Calculated properties

compound & system & functional & result \\
\hline
oxidative addition IrCl(CO)3(g) + HI(g) → IrHClI(CO)3(g) & - & ωB97M-V//ωB97X-D3(BJ) & Eckart tunneling correction factor for the highest transition state at 100 °C 1; Eckart tunneling correction factor for the highest transition state at 200 °C 1; Eckart tunneling correction factor for the highest transition state at 300 °C 1; Eckart tunneling correction factor for the highest transition state at 400 °C 1 \\
the gas-phase protolysis Al(CH3)3 + CH3CH2OH → Al(CH3CH2O)(CH3)2 + CH4 & - & ωB97M-V//ωB97X-D3(BJ) & Eckart tunneling correction factor for the highest transition state at 100 °C 1; Eckart tunneling correction factor for the highest transition state at 200 °C 1; Eckart tunneling correction factor for the highest transition state at 300 °C 1; Eckart tunneling correction factor for the highest transition state at 400 °C 1 \\
vapor-phase exchange reaction [Ta(N(CH3)2)5] + Si2H6 → [TaH(N(CH3)2)4] + CH3N(CH3)SiH2SiH3 & - & ωB97M-V//ωB97X-D3(BJ) & Eckart tunneling correction factor for the highest transition state at 100 °C 1; Eckart tunneling correction factor for the highest transition state at 200 °C 1; Eckart tunneling correction factor for the highest transition state at 300 °C 1; Eckart tunneling correction factor for the highest transition state at 400 °C 1 \\
RhF6 + Ga(CH3)3 → Rh(CH3)F5 + Ga(CH3)2F (gas-phase ligand exchange) & - & ωB97M-V//ωB97X-D3(BJ) & Eckart tunneling correction factor for the highest transition state at 100 °C 1; Eckart tunneling correction factor for the highest transition state at 200 °C 1; Eckart tunneling correction factor for the highest transition state at 300 °C 1; Eckart tunneling correction factor for the highest transition state at 400 °C 1 \\
the gas-phase silylation ScCl3 + Si2Cl6 → Sc(SiCl3)Cl2 + SiCl4 & - & ωB97M-V//ωB97X-D3(BJ) & Eckart tunneling correction factor for the highest transition state at 100 °C 1; Eckart tunneling correction factor for the highest transition state at 200 °C 1; Eckart tunneling correction factor for the highest transition state at 300 °C 1; Eckart tunneling correction factor for the highest transition state at 400 °C 1 \\
gas-phase abstraction Mo(PhEt)2 + CH3 → Mo(cyclo[C(CH2CH2)CHCHCHCHCH])(PhEt) + CH4 & PhEt: ethylbenzene & ωB97M-V//ωB97X-D3(BJ) & Eckart tunneling correction factor for the highest transition state at 100 °C 13; Eckart tunneling correction factor for the highest transition state at 200 °C 4.2; Eckart tunneling correction factor for the highest transition state at 300 °C 2.6; Eckart tunneling correction factor for the highest transition state at 400 °C 2 \\
gas-phase proton-transfer reaction SiHBr3 + H2 → SiH2Br2 + HBr & - & ωB97M-V//ωB97X-D3(BJ) & Eckart tunneling correction factor for the highest transition state at 100 °C 1.6; Eckart tunneling correction factor for the highest transition state at 200 °C 1.3; Eckart tunneling correction factor for the highest transition state at 300 °C 1.2; Eckart tunneling correction factor for the highest transition state at 400 °C 1.1 \\
abstraction Ti(CH3)Cl3(g) + OH(g) → Ti(CH2)Cl3(g) + H2O(g) & - & ωB97M-V//ωB97X-D3(BJ) & Eckart tunneling correction factor for the highest transition state at 100 °C 1.8; Eckart tunneling correction factor for the highest transition state at 200 °C 1.4; Eckart tunneling correction factor for the highest transition state at 300 °C 1.3; Eckart tunneling correction factor for the highest transition state at 400 °C 1.2 \\
abstraction Si(OCH3)4(g) + CH3(g) → Si(OCH2)(OCH3)3(g) + CH4(g) & - & ωB97M-V//ωB97X-D3(BJ) & Eckart tunneling correction factor for the highest transition state at 100 °C 12; Eckart tunneling correction factor for the highest transition state at 200 °C 4.1; Eckart tunneling correction factor for the highest transition state at 300 °C 2.6; Eckart tunneling correction factor for the highest transition state at 400 °C 2 \\
gas-phase reaction MoCp2 + C6H5OH → MoH(OC6H5)Cp2 & second reactant: a molecular model of a phenolic hydroxyl; surface modeled: an oxidised carbon mask, or a resist & ωB97M-V//ωB97X-D3(BJ) & Eckart transmission coefficient at 100 °C for the highest-energy transition state of the singlet path 3.6; Eckart transmission coefficient at 200 °C for the highest-energy transition state of the singlet path 2.1; Eckart transmission coefficient at 300 °C for the highest-energy transition state of the singlet path 1.7; Eckart transmission coefficient at 400 °C for the highest-energy transition state of the singlet path 1.4 \\
gas-phase proton-transfer reaction SiHCl3 + HBr → SiBrCl3 + H2 & - & ωB97M-V//ωB97X-D3(BJ) & Eckart tunneling correction factor for the highest transition state at 100 °C 1.7; Eckart tunneling correction factor for the highest transition state at 200 °C 1.4; Eckart tunneling correction factor for the highest transition state at 300 °C 1.3; Eckart tunneling correction factor for the highest transition state at 400 °C 1.2 \\
gas-phase reaction Hf(CH3CH(CH3)O)4 + SiH3NHSiH3 → Hf(CH3CH(CH3)O)3(N(SiH3)2) + CH3CH(CH3)OH & second reactant: a molecular model of an imide bridge; surface modeled: silicon nitride & ωB97M-V//ωB97X-D3(BJ) & Eckart tunneling correction factor for the highest transition state at 100 °C 1; Eckart tunneling correction factor for the highest transition state at 200 °C 1; Eckart tunneling correction factor for the highest transition state at 300 °C 1; Eckart tunneling correction factor for the highest transition state at 400 °C 1 \\
gas-phase protolysis MoO2(acac)2 + H2O2 → MoO2(acac)(OOH) + Hacac & Hacac: acetylacetone (enol), acac: acetylacetonate & ωB97M-V//ωB97X-D3(BJ) & Eckart tunneling correction factor for the highest transition state at 100 °C 1; Eckart tunneling correction factor for the highest transition state at 200 °C 1; Eckart tunneling correction factor for the highest transition state at 300 °C 1; Eckart tunneling correction factor for the highest transition state at 400 °C 1 \\
vapor-phase protolysis CpRh(CH2=CH2)2 + CH3SH → Rh(C2H4)2(CH3S) + CpH & - & ωB97M-V//ωB97X-D3(BJ) & Eckart tunneling correction factor for the highest transition state at 100 °C 1; Eckart tunneling correction factor for the highest transition state at 200 °C 1; Eckart tunneling correction factor for the highest transition state at 300 °C 1; Eckart tunneling correction factor for the highest transition state at 400 °C 1 \\
protolysis of V(N(CH3)2)4 by CH3OH in the gas phase, giving V(N(CH3)2)3(CH3O) and HN(CH3)2 & - & ωB97M-V//ωB97X-D3(BJ) & Eckart tunneling correction factor for the highest transition state at 100 °C 1.5; Eckart tunneling correction factor for the highest transition state at 200 °C 1.3; Eckart tunneling correction factor for the highest transition state at 300 °C 1.2; Eckart tunneling correction factor for the highest transition state at 400 °C 1.1 \\
gas-phase ligand exchange Ti(CH3)2Cp2 + SiH3N(CH3)2 → Ti(N(CH3)2)(CH3)Cp2 + SiH3CH3 & - & ωB97M-V//ωB97X-D3(BJ) & Eckart tunneling correction factor for the highest transition state at 100 °C 1; Eckart tunneling correction factor for the highest transition state at 200 °C 1; Eckart tunneling correction factor for the highest transition state at 300 °C 1; Eckart tunneling correction factor for the highest transition state at 400 °C 1 \\